First-principles data

SrAg<sub>2</sub>SiTe<sub>3</sub>Se [#1] by GGA-PBEsol -> volume 27.8 Å³/atom
Mg<sub>2</sub>Pt<sub>3</sub>Al [#65] by SevenNet-0 (machine-learned potential) -> formation energy -0.96 eV/atom
Zn<sub>3</sub>HgSe<sub>2</sub>Te<sub>2</sub> [#38] by HSE -> calculated band gap 1.24 eV
Y<sub>3</sub>Au<sub>2</sub>Ga (110) surface [#123], 10.0-Å-thick slab by HISS -> density of states within about 0.2 eV of the Fermi level 0.475 states/eV per atom
Mg<sub>2</sub>AlGa<sub>3</sub>O<sub>8</sub> [#166] by RPA@r²SCAN -> formation energy -2.66 eV/atom
Ti2TaBi, (110) film, about 12 Å thick, with P for the outermost Bi by HSE -> work function 4.02 eV
BaAuSn<sub>3</sub> [#107], In<sub>Au</sub>, 1 in every 5 substituted by r²SCAN -> lattice constant a 5.147 Å, lattice constant c 11.08 Å, mean distance from the doped site to its 5 nearest neighbours 2.950 Å, change in volume per atom 2.474 %
RuCo<sub>2</sub>Ni<sub>3</sub>Al<sub>6</sub> [#107] by r²SCAN -> lattice constant a 4.045 Å, lattice constant c 17.57 Å
Mn<sub>2</sub>IrGa [#123], Ge<sub>Ga</sub>, 1 in every 8 substituted by r²SCAN (remark: not the ground state; doubtful: it relaxed to a cell whose proportions differ from the given one's by over 8%) -> density of states within about 0.4 eV of the Fermi level 0.506 states/eV per atom, spin polarisation near the Fermi level -35.08 %, net spin moment of the cell 63.26 μB, largest spin moment on one atom 3.873 μB
CdZn2Te3 [Cmc21], (100) surface, 13.1 Å film by GGA-PBEsol -> ionization potential 5.33 eV
TiTa8 [I4/mmm], (100) surface, 4.9 Å film by EAM (force field) -> surface energy 2.44 J/m2
Ag11CuSn3Sb [Pmm2] by r²SCAN+D3(BJ)-ATM -> density of states within about 0.4 eV of the Fermi level 0.252 states/eV per atom
tin selenide [#11], sheet, 4-layer slab by GGA-PBEsol (remark: doubtful: the cells may differ in a second way, such as a distortion that only some of them made, so their differences needn't come from the stated change) -> electron effective mass 0.14 m_e
MgOsO<sub>4</sub>, (010) film, ~13 Å thick ({110} of the parent tetragonal lattice), outermost O replaced by S by r²SCAN -> density of states within about 0.2 eV of the Fermi level 0.261 states/eV per atom, spin polarisation near the Fermi level 43.87 %
Ni<sub>3</sub>Sn<sub>2</sub> [#12], Al<sub>Sn</sub> (6-fold site), 1 in every 12 substituted by r²SCAN-L (remark: doubtful: it includes the strain energy of another functional's geometry) -> substitution energy -0.61 eV
Cd<sub>3</sub>Zn<sub>3</sub>S<sub>4</sub>Se<sub>2</sub> [#1], V<sub>Cd</sub>[0] (next to 2 S and 2 Se), 36 atoms/cell by HSE -> calculated widest gap near the Fermi level 1.669 eV, calculated gap between filled and empty levels 0.271 eV, net spin moment of the cell 2 μB, largest spin moment on one atom 0.465 μB
Hf2CN4 [P-3m1], (11-20) surface, 5.3 Å film by HSE -> electron affinity 2.89 eV
Ca<sub>2</sub>Pd<sub>2</sub>In [#15] by GGA-PBEsol -> elastic Debye temperature 248.0 K
Cu3Au-type TaIr<sub>3</sub>, Pd<sub>Ir</sub>, 1 in every 24 substituted by MS-PBEl -> density of states within about 0.4 eV of the Fermi level 0.379 states/eV per atom
HfSnO<sub>4</sub> [#141] by HSE -> volume 12.8 Å³/atom
Ga<sub>5</sub>Al<sub>2</sub>As<sub>5</sub>Sb<sub>2</sub> [#1], Hg<sub>Ga</sub> (site 1 of 5), 1 in every 10 substituted by vdW-DF3-opt1 -> calculated gap between filled and empty levels 0.000 eV
Co2Se3 [R-3c], (0001) surface, 10.3 Å film by HSE (remark: doubtful) -> electron affinity 4.41 eV
Ba<sub>2</sub>LaNbO<sub>6</sub> [#12], Ga<sub>Nb</sub>, 1 in every 4 substituted by r²SCAN -> lattice constant a 10.54 Å, lattice constant b 6.077 Å, lattice constant c 6.147 Å, mean distance from the doped site to its 6 nearest neighbours 2.013 Å, change in volume per atom -0.845 %
Ga<sub>2</sub>Al<sub>4</sub>P<sub>3</sub>As<sub>3</sub> [#156], Mg<sub>Al</sub> (site 4 of 4), 1 in every 16 substituted by r²SCAN -> lattice constant a 3.933 Å, lattice constant c 19.51 Å, mean distance from the doped site to its 4 nearest neighbours 2.490 Å, change in volume per atom 0.694 %